First-principles data

1. regular C-C bond with added NH near the interface of SiO2 on the polar faces of 4H-SiC (model 4), in the 4H-SiC, 1.1 Å away from interface 1 with SiO2, Si face (0001): HISS (remark: one site in one model; the defect moves or rebonds away from this site; a lower structure may be missing; not checked against measurements) energy released on binding a free NH radical (positive if bound), charge +2 throughout 3.79 eV, binding energy (positive if bound) relative to a free NH radical (Fermi level at the VBM of 4H-SiC) 3.79 eV
2. β-Si3N4(0001) with 6.0 NH2/nm² and 6.0 NH/nm², band of the C-C stretch of CH3 bonded to C (mixed with the N-C stretch of CH3 bonded to N; the higher in wavenumber of 2 such; 2 modes per cell) at the reacting site before the step N-Hf(NH2)(NEtMe)2* + NH3 → N-Hf(NH2)2(NEtMe)* + HNEtMe (earlier: Hf(NEtMe)4 binds at N-H and loses NEtMe as HNEtMe, then NH3 replaces the grafted group's NEtMe with NH2, releasing HNEtMe), supercell cross-section 1.5 nm²: rev-vdW-DF2 (remark: not checked against measurements) integrated IR absorption intensity per cell, polarised along the surface normal 12 km/mol
3. amorphous mixed oxide of indium, gallium and zinc in the atomic proportions 5:1:6, O atom (bonded to 1 In, 1 Ga and 2 Zn; 3.99 Å from the defect) at interstitial H (charge -1; as a hydroxyl; nearest metals Zn at 2.2 Å, Zn at 2.4 Å, In at 2.5 Å, Zn at 2.7 Å and In at 2.7 Å): LAK on r²SCAN geometries (remark: such values missed their lab check; a learned potential made the glass; it may ionize in a larger cell; metals trap two of the electrons, and in HSE06 such forms are almost never as stable as charge +1) ¹⁷O quadrupolar coupling constant C_Q -1.81 MHz
4. clean Pd(111) surface, F atom (in F5W; bonded to W; F-W 1.87 Å) of the adsorbed product of the step WF6 → WF5* + F*, adsorbed at a surface density of 0.95 × 10¹⁴ per cm²: r²SCAN on r²SCAN+rVV10 geometries (remark: the product may have lower forms) Bader effective charge of fluorine in the ground state -0.56 e
5. the reaction NiCp(NO)* → Ni(cyclo[CCHCHCHCH])(NO)* + H* on Al/Ni-terminated NiAl(110) precovered with 10.7 H per nm², 0.94 nm² cell: harmonic transition-state theory on RPBE//rev-vdW-DF2 (remark: the barrier may be too high, as the path starts above the reactants' lowest state; the layer rearranges into a higher form than its reference, and a lower one may exist; may be too fast, as any rise to the separated fragments isn't counted) log10 of the reactive sticking coefficient at 300 °C, neglecting site blocking by the layer -23.5
6. perovskite SrTiO3 with 4 Ba for Sr in 8 formula units, one quasi-random cell, (110) film at -2% biaxial strain, space group Ama2, pseudocubic axes a ≤ b: DFT-LDA (remark: not checked against measurements; for one orientation of the dopants) a-axis length 3.891 Å, b lattice parameter 3.891 Å, c-axis length 3.823 Å, V per formula unit 57.83 Å³, ⟨B–X–B⟩ angle (B = octahedral cation, X = bridging anion) 175.7 °, max. cell-angle deviation from 90° 2.0 °
7. polar orthorhombic (Pca21) HfO2 with Al on 12.5% of the cation sites and Mo on 6.25% of the cation sites, stress-free, one quasi-random Hf26Al4Mo2O64 cell, uniform polarization reversal through the tetragonal structure: DFT (PBEsol) (remark: the same calculation in r2SCAN+rVV10 missed its lab check; the tetragonal structure is distorted; real films switch at far lower fields) intrinsic coercive field from max. dE/dP along the path, forward switching 10.5 MV/cm, intrinsic coercive field from the maximum slope of the switching path, backward 16.5 MV/cm
8. tantalum metal (space group Im-3m, No. 229), Fe_i diffusion: PBEsol on r²SCAN geometries (remark: the same calculation in r2SCAN missed its lab check) highest saddle-point energy relative to the substitutional solute 2.85 eV
9. AbC AbC-stacked HfSSe/ZrS2 heterobilayer with HfSSe on top, ordered Se-Hf-S from the bottom, atomic planes listed from the bottom, A/B/C for anions, layers strained to share one in-plane unit cell: r²SCAN+rVV10 (remark: not checked against measurements) Ev(Γ) vs. top-surface vacuum level -6.116 eV, fraction of the VBM state localized on layer 1 from the bottom 0.00 %, fraction of the VBM state localized on layer 2 from the bottom 100 %, CBM at M vs. vacuum (top surface) -5.220 eV, fraction of the CBM state localized on layer 1 from the bottom 97 %, fraction of the CBM state localized on layer 2 from the bottom 3 %
10. clean GaAs (110) facet, reaction AsH3(g) → AsH2* + H* (dissociative adsorption; AsH2 goes to the In atom and H to the As atom) at two bonded surface atoms (bare In and bare As), periodic surface cell, 1.35 nm²: r²SCAN+rVV10 (remark: not checked against measurements) adsorption energy before reaction (negative if bound) -0.63 eV, reaction energy from separated reactants to product -0.69 eV
11. non-crystalline In-Zn oxide of metal composition In:Zn = 2:1, O atom (bonded to 3 In and 1 Zn; 2.85 Å from the defect) at interstitial H (charge -1; as a hydroxyl; nearest metals In at 2.4 Å, In at 2.5 Å, Zn at 2.6 Å, In at 2.7 Å and In at 2.8 Å): LAK on r²SCAN geometries (remark: such values missed their lab check; a learned potential made the glass; it may ionize in a larger cell; metals trap two of the electrons, and in HSE06 such forms are almost never as stable as charge +1; includes a lasting rearrangement of the glass) ¹⁷O quadrupolar coupling constant C_Q -2.50 MHz
12. indium gallium zinc oxide (space group P2/m, No. 10), Zn–vacancy defect pair (Zn_Ga–V_Ga), cation-ordered structure, total magnetic moment 0 μB for q = -2 and 1 μB for q = -3, metastable configuration at q = -2: HISS (remark: one charge is never the lowest (negative U); may be a broken-symmetry spin state; a lower electronic state was found; the pair isn't bound at some charges; the carrier changes its orbital on the way; from an extrapolated curve; such barriers missed their lab check, and real ones can be far lower) classical barrier to hole trapping by the defect in charge state -3, from configuration-coordinate curves 0.07 eV
13. rutile stannic oxide (space group P4_2/mnm, No. 136), Mn at the Sn position (Mn_Sn), charge -1, spin 2, about C2h symmetry, nucleus: Sn with 6 O at 2.00 to 2.08 Å, 3.71 Å from the atom with the most spin, mean of 2 alike: DD-PBE0 on HSE06 geometries (remark: rough, as it's sensitive to the k-mesh; the isotropic part lacks core polarization) isotropic ¹¹⁹Sn hyperfine coupling constant A_iso -27.7 MHz, ¹¹⁹Sn dipolar hyperfine coupling T (A∥ = a_iso + 2T) -1.12 MHz
14. B3-type Al0.67Sc0.33N with cation-site occupancies of 2.08% Ca and 2.08% Ti, fully relaxed, single Al30Sc16TiCaN48 SQS: HSE06 on r²SCAN+rVV10 geometries (remark: not checked against measurements) ΔEv relative to wurtzite (anion alignment) 0.33 eV, conduction band edge position relative to the wurtzite conduction band edge, aligned at the anions -0.50 eV
15. gas-phase ion-pair formation e⁻ + La(SiMe3)Cl2 → LaCl2⁻ + SiMe3⁺ + e⁻: PBE0-D3(BJ)//ωB97X-D3(BJ) (remark: not checked against measurements) reaction threshold energy from thermochemistry at 0 K 7.37 eV
16. ordered Ga0.75Al0.25P (space group P-43m, No. 215), Rh at the Ga position (Rh_Ga), ordered alloy: HSE06 hybrid DFT (remark: a charge may not be stable) maximum stable charge state, q_max 2 e, lowest value of q among the stable charge states -2 e
17. aluminium arsenide, O at the As position (O_As), Cs geometry, charge q = -1: HSE06 at r²SCAN's lattice ⟨d(O–Al)⟩ (defect O, 2 neighbors, 64-site cell, 1 k-point) 1.848 Å
18. amorphous mixed oxide of indium, gallium and zinc in the atomic proportions 1:2:1, Zn atom (bonded to 5 O; to 4 O without the defect; 2.63 Å from the defect) at interstitial H (charge +1; as a hydroxyl; nearest metals Ga at 2.4 Å, Ga at 2.4 Å, Zn at 2.6 Å, Zn at 2.7 Å and In at 2.8 Å): LAK on r²SCAN geometries (remark: such values missed their lab check; a learned potential made the glass) ⁶⁷Zn NQCC (C_Q) -35.9 MHz
19. non-crystalline In-Ga oxide of metal composition In:Ga = 1:1, O atom (bonded to 2 In and 1 Ga; 3.84 Å from the defect) at interstitial H (charge -1; as H on metal; nearest metals Ga at 1.5 Å, Ga at 2.6 Å, Ga at 2.9 Å, In at 2.9 Å and Ga at 3.0 Å): r2SCAN meta-GGA (remark: not checked against measurements; a learned potential made the glass; usually not the lowest form at this charge; includes a lasting rearrangement of the glass; without the cell's charged background, about 0.2 eV higher per unit of positive charge; with the core hole its sign may differ) ΔEB(O 1s, initial state) with respect to the pristine-film O average -0.06 eV, O 1s binding energy shift without final-state effects, relative to the same atom in the absence of the defect -0.06 eV
20. amorphous Ga-Zn oxide (Ga:Zn = 5:1), O atom (bonded to 3 Ga; 3.40 Å from the defect) at an O vacancy (charge 0; the missing O was bonded to 3 Ga; nearest metals Ga at 1.5 Å, Ga at 1.7 Å, Ga at 2.4 Å, Ga at 3.1 Å and Ga at 3.4 Å): r2SCAN meta-GGA (remark: not checked against measurements; a learned potential made the glass; with the core hole its sign may differ) ΔEB(O 1s, initial state) with respect to the pristine-film O average 0.29 eV, O 1s binding energy shift without final-state effects, relative to the same atom in the absence of the defect 0.05 eV
21. monoclinic hafnium dioxide, Nb–O defect pair (Nb_Hf–O_i), charge -2, spin 1/2, about C1 symmetry, nucleus: O with 3 Hf at 2.14 to 2.21 Å and 1 Nb at 2.32 Å, 2.32 Å from the atom with the most spin: HSE06 hybrid DFT ¹⁷O hyperfine coupling (Axx + Ayy + Azz)/3 -0.80 MHz, electron–nuclear dipolar coupling constant T for ¹⁷O (A∥ = A_iso + 2T) -2.16 MHz, ¹⁷O quadrupole coupling constant -0.79 MHz, asymmetry parameter η 0.36, N↑ − N↓ in the atom's Voronoi cell 0.023 electrons, PAW-sphere p spin population of the atom 0.004 electrons
22. amorphous mixed oxide of indium, gallium and zinc in the atomic proportions 1:3:6, Ga atom (bonded to 4 O; 2.81 Å from the defect) at an O vacancy with one H 2.5 Å away (charge -1; as H on metal; the missing O was bonded to 1 Ga and 2 Zn; the metals nearest to the vacant site are Zn at 1.3 Å, Ga at 1.7 Å, Ga at 2.8 Å, Zn at 2.9 Å and Zn at 3.4 Å): r2SCAN meta-GGA (remark: such values missed their lab check; a learned potential made the glass; metals trap two of the electrons, and in HSE06 such forms are almost never as stable as charge +1) ⁷¹Ga quadrupole coupling C_Q (eQV_zz/h) 11.1 MHz, electric field gradient asymmetry parameter 0.37
23. α-quartz germanium oxide (space group P3_121, No. 152), Ar at an interstitial site (Ar_i): r²SCAN with HSE06 band edges (remark: the carriers may be the host's own; a lower state may be missing; the guest may have taken a host atom's site; a further charge may be stable) maximum stable charge state, q_max 2 e
24. reaction N2H4* → 2 NH2* on Ru(10-15) precovered with 0.6 cymene per nm², 1.69 nm² cell, cymene: p-cymene: r²SCAN+rVV10//rev-vdW-DF2 (remark: not checked against measurements; the search may have missed a lower arrangement of the layer) ΔEr (each adsorbed species calculated separately) -2.67 eV
25. gas-phase ion-pair formation e⁻ + Co(EtCp)F → Co(EtCp)⁺ + F⁻ + e⁻: ωB97M-V//ωB97X-D3(BJ) (remark: not checked against measurements) reaction threshold energy from thermochemistry at 0 K 8.58 eV
26. wurtzite AlN (space group P63mc), Ca on Al's site next to Li on Al's site, charge 0, spin 1/2, about C1 symmetry, nucleus: N with 4 Al at 1.88 to 1.90 Å, 3.49 Å from the atom with the most spin: HSE06 hybrid DFT nitrogen-14 hyperfine interaction tensor eigenvalue closest to zero 3.52 MHz, principal component of A(¹⁴N) with the second-largest magnitude 3.54 MHz, ¹⁴N HFC tensor principal value of greatest magnitude 8.17 MHz, core polarisation term of the ¹⁴N isotropic HFCC -1.35 MHz
27. hydroxylated α-Al2O3(0001) (15.3 bridging OH/nm²), C atom (in a molecule with no bond to the surface; bonded to 3 H and N; one of 4 alike) of intact adsorbed Hf(NEtMe)4, adsorbed at a surface density of 0.73 × 10¹⁴ per cm²: r²SCAN ΔSCF on r²SCAN+rVV10 geometries (remark: not checked against measurements) core-level C 1s binding-energy shift relative to C bonded to 3 H and N in gaseous Hf(NEtMe)4, a mean over 4 such atoms -0.80 eV, initial-state term of the C 1s BE shift, ref. C bonded to 3 H and N in gaseous Hf(NEtMe)4 (average of 4 such atoms) 0.00 eV, C 1s CLS final-state contribution (ref. C bonded to 3 H and N, gaseous Hf(NEtMe)4, mean over 4 such atoms) -0.80 eV
28. 4H-carborundum (space group P6_3mc, No. 186), Mg–Si defect pair (Mg_Si–Si_C), on the quasi-cubic site of C and the quasi-cubic site of Si, net spin 1 μB at charge +3 and 2 μB at charge +2: DD-r²SCAN (remark: it has rearranged away from the named sites; one charge is never the lowest (negative U); one vibration describes it poorly; from an extrapolated curve; such barriers missed their lab check, and real ones can be far lower) classical barrier to hole trapping by the defect in charge state +2, from configuration-coordinate curves 0.96 eV
29. amorphous Ga-Zn oxide (Ga:Zn = 2:1), Ga atom (with a share of the trapped electrons; neighbours O at 1.79, 1.97 and 1.99 Å; nearest metal Ga at 2.44 Å; 1.23 Å from the defect) at an O vacancy (charge 0; the missing O was bonded to 2 Ga and 1 Zn; nearest metals Ga at 1.2 Å, Ga at 1.5 Å, Zn at 2.7 Å, Ga at 3.5 Å and Zn at 3.6 Å): r²SCAN ΔSCF (remark: not checked against measurements; a learned potential made the glass; includes a lasting rearrangement of the glass) gallium 2p core-level binding energy minus its mean value in the film without defects -0.28 eV
30. elemental silicon, Au–Ga defect pair (Au_Si–Ga_Si), charge +1, spin 1/2, about Cs symmetry, nucleus: Si with 4 Si at 2.33 to 2.36 Å, 6.14 Å from the atom with the most spin, mean of 2 alike: DD-PBE0 on HSE06 geometries (remark: the isotropic part lacks core polarization) Fermi-contact hyperfine coupling a for silicon-29 -7.48 MHz, axial component b of the ²⁹Si hyperfine tensor (A∥ = a + 2b) -3.84 MHz
31. an N dangling bond (backed by two Si) with added H near the interface of Si3N4 on the polar faces of GaN, 3.3 Å into the amorphous Si3N4 from interface 1, the Ga face, (0001), of GaN against Si3N4: r2SCAN meta-GGA (remark: one site in one model; a lower structure may be missing; a form with H as a separate proton is probably lower; not checked against measurements) binding energy Eb referenced to an isolated H atom, positive for a bound state, with the defect charge unchanged at 0 4.70 eV, hydrogen binding energy referenced to the free atom (Fermi energy at the GaN valence-band maximum, positive if favourable) 4.70 eV
32. Ge(111), with one H on each top Ge atom, after adsorbing 4.8 HCl per nm², removal of one surface atom as GeCl2(g), 1.25 nm² cell: rev-vdW-DF2//r²SCAN+rVV10 (remark: not checked against measurements; a rebuilt layer, which a real surface needn't reach; an upper bound) energy cost of removal at the easiest site found, with any ligands abstracted from the surface 2.06 eV